Computed values

Formula & Method & new Al–P bond length in the first product [Å] & Mayer bond order of the new Al-P bond in the first product & q_Al (Hirshfeld, product 1) [e] & r_H–Cl (new bond in product 2) [Å] & Mayer bond order of the second product's new hydrogen–chlorine bond \\
\hline
gas-phase reaction Al(CH$_{3}$)$_{2}$Cl + PH$_{3}$ → Al(CH$_{3}$)$_{2}$(PH$_{2}$) + HCl & ωB97X-D3(BJ) & 2.32 & 1.06 & 0.52 & 1.28 & 0.99 \\